First-principles data

La2PtAu (Amm2) by DFT-r2SCAN → reflectance trough wavelength 500 nm, R$_{min}$ at the reflectivity dip 34 %
Y$_{2}$IrCu (#11) by DFT-r2SCAN → reflectance trough wavelength 600 nm, R$_{min}$ at the reflectivity dip 49 %
Mg$_{2}$Zn$_{3}$Ge (#166) by DFT-r2SCAN → reflectance trough wavelength 460 nm, R$_{min}$ at the reflectivity dip 71 %
Co$_{8}$Al (#139) by DFT-r2SCAN → reflectance trough wavelength 420 nm, R$_{min}$ at the reflectivity dip 54 %
MgZrAu2Ga2 (P-6m2) by DFT-r2SCAN → reflectance trough wavelength 520 nm, R$_{min}$ at the reflectivity dip 43 %
Ag2InSn (P4/mmm) by DFT-r2SCAN → reflectance trough wavelength 510 nm, R$_{min}$ at the reflectivity dip 69 %
TiF (P3m1) by r2SCAN+U+rVV10 → reflectance trough wavelength 540 nm, R$_{min}$ at the reflectivity dip 28 %
Ca$_{3}$BiTe$_{4}$ (#139) by r2SCAN+rVV10 → reflectance trough wavelength 590 nm, R$_{min}$ at the reflectivity dip 11 %
Ti$_{2}$Ir$_{3}$Zn (#123) by DFT-r2SCAN → reflectance trough wavelength 580 nm, R$_{min}$ at the reflectivity dip 50 %
Ca$_{4}$RhAg$_{2}$ (#166) by DFT-r2SCAN → reflectance trough wavelength 580 nm, R$_{min}$ at the reflectivity dip 64 %
Hf2Pd2Au2InAl (P-4m2) by DFT-r2SCAN → reflectance trough wavelength 400 nm, R$_{min}$ at the reflectivity dip 38 %
Ba$_{3}$MgAg$_{2}$ (#123) by DFT-r2SCAN → reflectance trough wavelength 680 nm, R$_{min}$ at the reflectivity dip 29 %
ScTi3Rh4 (P4/mmm) by DFT-r2SCAN → reflectance trough wavelength 520 nm, R$_{min}$ at the reflectivity dip 43 %
CaSc$_{3}$ (#187) by DFT-r2SCAN → reflectance trough wavelength 710 nm, R$_{min}$ at the reflectivity dip 55 %
Ti$_{2}$Ni (#140) by DFT-r2SCAN → reflectance trough wavelength 420 nm, R$_{min}$ at the reflectivity dip 48 %
HfZrPd$_{2}$Cu$_{2}$In$_{2}$ (#115) by DFT-r2SCAN → reflectance trough wavelength 480 nm, R$_{min}$ at the reflectivity dip 37 %